Simulation summary

LAK on r2SCAN geometries predicts that 4H-SiC (space group P6₃mc) in which As replaces 2.78% of the C atoms (1.3×10²¹ cm⁻³) (neutral dopant in a periodic supercell, hexagonal site with 4 Si neighbors, undoped r2SCAN lattice parameters, 3m site symmetry, without SOC) (remark: not checked against measurements; another form is close in energy, and other methods may prefer it) has a free-electron count per dopant of 1.
r2SCAN-D4/SMD//B3LYP-D4 predicts that the process HF + Te(GeH3)(GeH2OH) → TeH(GeH3) + GeH2F(OH) in the aqueous phase (1 M undissociated species in pure water, implicit solvent only) (remark: checked against only a few measurements; the continuum hydrates HF too weakly) has a ΔG of reaction (25 °C) of -12.0 kJ mol⁻¹.
HSE06 ΔSCF on r2SCAN geometries predicts that Ge_Si–F_O in α-quartz silicon dioxide (space group P3221) (charge +1, atom: F with 1 Si at 1.70 Å and 1 Ge at 1.95 Å, part of the defect) (remark: such values missed their lab check, which had only other elements) has a F 1s binding energy minus that of fluorine substituting for oxygen in charge state +1 of -0.75 eV.
PBEsol (partly with r2SCAN force constants) + T-matrix and Boltzmann transport gives Se on Ge's site in diamond-cubic Ge (space group Fd-3m) (charge +1, 1 unpaired electron, no free-carrier scattering) (remark: the same calculation in r2SCAN missed its lab check on dopants that give free carriers; leaves out scattering by the defect's spin or reorientation; from a small supercell, whose images affect the defect strongly; the host's gap nearly or wholly closes in this functional; sensitive to a small gap between the defect's levels) a defect concentration for a 10% reduction in lattice thermal conductivity at 300 K of 2e+19 cm⁻³ and a defect concentration for a 50% reduction in lattice thermal conductivity at 300 K of 3.1e+20 cm⁻³.
optB88-vdW//rev-vdW-DF2 predicts that the formation of CCHCHC* and CHC* from CCHCHCCHC* on (021)-oriented C49-TiSi2 with silicon termination (axis convention a < c < b) (remark: the same calculation in rev-vdW-DF2 missed its lab check) has an energy barrier for the surface reaction from the adsorbed initial state of 1.26 eV.
DFT-PBEsol predicts that the band of the N-H stretch of NH bonded to three Ga (one mode per cell) at the reacting site before the step H* + H* → H2(g) (at two bonded surface atoms (Ga-H and N-H)) on otherwise clean GaN(10-10) (simulation cell of 1.3 nm²) (remark: not checked against measurements; rough, from few k-points) has an in-plane IR intensity per cell (x + y) of 0.0 km/mol.
ωB97M-V//ωB97X-D3(BJ) gives gaseous TaCl4(OH) (name: tetrachloro(hydroxo)tantalum) a cation relaxation energy (E_relaxed − E_neutral geometry) of -1.23 eV and a change in anion energy upon geometry optimization from the neutral structure of -0.30 eV.
DFT-PBEsol gives a Si_i center in carbon (C) (space group Fd-3m) (q = -1, spin S = 1/2) (remark: from a small supercell, whose images affect the defect strongly) an on-site force constant of Si along the softest direction of 44.0 eV/Å², a middle eigenvalue of the on-site force-constant matrix of Si of 45.8 eV/Å² and a largest eigenvalue of the on-site force-constant matrix of Si of 69.1 eV/Å².
ωB97M(2)//PBE0-D3(BJ) gives the gas-phase reaction ZnMe(CH2Ph) → ZnMe + CH2Ph (remark: the same calculation in ωB97M-V missed its lab check) a bond dissociation enthalpy, ΔH_298 of 262.7 kJ mol⁻¹.
PBE0-D3(BJ)//ωB97X-D3(BJ) gives dissociative ionization of gaseous MgI(OH) by electron impact to give MgI + OH⁺ + 2 e⁻ (remark: not checked against measurements) a thermochemical threshold at 0 K of 17.30 eV.
detailed balance with unit sticking on rev-vdW-DF2 gives Hacac* on Ir(211) (Hacac: acetylacetone (enol)) (remark: this method missed its lab check on binding energies) a log10(k_d/s⁻¹) for desorption at 200 °C of -4.8, a log10(k_d/s⁻¹) for desorption at 300 °C of -0.7 and a log10(k_d/s⁻¹) for desorption at 400 °C of 2.2.
PBE0-D3(BJ)/SMD//B3LYP-D4 gives Si-Si bond oxidation in an aqueous medium with HO2⁻ as the oxidant (silicon represented by a Si(SiH3)F2-SiH3 cluster) (with 3 extra water molecules treated explicitly, 1 mol L⁻¹ etchant, oxidation via a multistep mechanism) (remark: this method missed its lab check) a maximum Gibbs energy rise from the reactants or any minimum to a later transition state at 25 °C of 27.8 kJ mol⁻¹ and a log10 of the Eyring rate constant per bond (s⁻¹) at 25 °C and 1 M etchant of 7.9.
rev-vdW-DF2 gives Mo(cyclo[CCHCHCHCH])Cp adsorbed on Mo/N-terminated β-Mo2N(001) a shortest Mo-N distance (adsorbate Mo, surface N) of 2.10 Å, a d_min(Mo_ads-Mo_surf) of 2.53 Å, a shortest C-Mo distance (adsorbate C, surface Mo) of 2.23 Å, a shortest H-Mo distance (adsorbate H, surface Mo) of 2.09 Å, a maximum C–C bond distance in the adsorbate of 1.49 Å and a C–H bond distance in the adsorbate of 1.15 Å.
r2SCAN (VASP) gives Sn on Sb's site at the intrinsic stacking fault on (111) in InSb (space group F-43m) (charge -1, relative to its site in the bulk on the polar fault's lower-energy side) (remark: not checked against measurements; uncertain by about 0.005 eV from the potential step across the fault) a relative energy of the site in a hexagonally stacked layer 0.5 Å from the fault centre towards the anion-terminated face of 0.019 eV, a site energy at 3.3 Å from the fault center toward the cation face (hexagonal stacking) of 0.008 eV, an E_site (cubic stacking, 4.3 Å from the fault midplane toward the anion face) of 0.003 eV and a site energy ΔE in a cubic stacking environment, 7.1 Å from the centre of the planar defect towards the cation-terminated face of -0.001 eV.
DFT (r2SCAN) predicts that H interstitial in 2:1:2 (In:Ga:Zn) amorphous In-Ga-Zn oxide (-1 charge state, H–Zn and H–In bond lengths 1.79 and 1.83 Å, shortest H···O distance 2.50 Å) (remark: a learned potential made the glass; this method's wavenumbers just missed their lab check) has a highest harmonic wavenumber of H of 1645 cm-1 and a H Bader charge of -0.46 e.
DD-r2SCAN gives a Sc_Si center in diamond cubic silicon (space group Fd-3m) (total spin moment of 0 μB in the +1 charge state and 1 μB in the 0 charge state, with a metastable structure in the 0 charge state) (remark: it has rearranged away from the named sites; such values missed their lab check) an E_em for electron capture at q = +1 (vertical, if radiative) of 0.71 eV, a vertical absorption energy for exciting an electron from the defect at charge 0 to the conduction band of 0.85 eV, a vertical emission energy for radiative hole capture at charge state 0 of 0.29 eV and an E_opt (vertical), hole photoionization to the valence band from charge +1 of 0.44 eV.
transition-state theory on r2SCAN+rVV10 predicts that the reaction Si(nBu)(OH)3 → C4H11O3Si* + H* (by O-H scission, with the H going to the surface's N; Si(nBu)(OH)3 = butyltrihydroxysilane) on clean TiN(100) surface (1.16 nm² supercell, gas pressure 10 Pa) (remark: this method missed its lab check on sticking probabilities) has an Arrhenius activation energy at 250 °C, relative to the adsorbed state of 0.48 eV, a log10 of the frequency factor for reaction of the adsorbed molecule in s⁻¹ at 250 °C of 14.3, a log10 k_fwd (k_fwd in s⁻¹, adsorbed reactant) at 250 °C of 9.6, a log10 of the reverse rate constant in s⁻¹ at 250 °C of 8.5 and a lg(r_f / s⁻¹) per site, reverse reaction excluded, T = 250 °C of 4.3.
DFT (r2SCAN) gives the jump of one host Ca atom into a neighboring Ca vacancy in Al2Ca (space group Fd-3m) (3.46 Å jump with fractional vector 0.25, 0.25, 0.25) (remark: not checked against measurements) a forward hop barrier of 0.67 eV.
HSE06 on r2SCAN geometries gives a Zn atom (bonded to 4 O; 2.51 Å from the defect) at interstitial H (charge -1; as a hydroxyl; nearest metals Zn at 2.4 Å, Zn at 2.5 Å, Ga at 2.5 Å, Zn at 2.9 Å and Zn at 3.1 Å) in amorphous InGaZnO4 (cooled at 270 K/ps) (remark: such values missed their lab check; a learned potential made the glass; metals trap two of the electrons, and in HSE06 such forms are almost never as stable as charge +1) a nuclear quadrupole coupling constant C_Q of ⁶⁷Zn of 20.8 MHz.
PBE0-D3(BJ) predicts that the gas-phase reaction Nb(OEt)5 + H2O → Nb(OH)(OEt)4 + EtOH (remark: not checked against measurements) has an enthalpy change of the reaction at 298 K of 8.7 kJ mol⁻¹ and a ΔrS(298 K, 1 bar) of 28 J/(mol K).
ωB97M-V//ωB97X-D3(BJ) gives the gas-phase dissociative electron attachment e⁻ + InPhCl2 → InCl2 + Ph⁻ (remark: not checked against measurements) a thermochemical threshold at 0 K of 2.01 eV.
ωB97M-V//r2SCAN+rVV10 gives the reaction Al* + 3 F* + Al(CH3)3(g) → Al vacancy + AlF2(CH3)(g) + AlF(CH3)2(g) at a top Al atom (originally bonded to 5 F) on α-AlF3(01-12) at its fivefold site (1.92 nm² cell) (remark: r2SCAN+rVV10 missed its lab check on which materials etch) an overall reaction energy per atom removed of 5.04 eV.
r2SCAN-D4/SMD//B3LYP-D4 with no outer waters predicts that the reaction of [Ni(C2H7NO)(H2O)4]²⁺ with C2H7NO in water to give [Ni(C2H7NO)2(H2O)2]²⁺ and 2 H2O (ligand, in any protonation state: ethanolamine) (remark: the same calculation in ωB97M-V/SMD missed its lab check; the method's mean absolute error on like measurements is 8.8 log units) has a log10 of the stability constant at 25 °C of 6.3.
ωB97M-V//ωB97X-D3(BJ) gives the gas-phase dissociation TaPhF4⁻ → TaF4 + Ph⁻ (remark: not checked against measurements) a ΔE_diss(0 K) of 3.61 eV.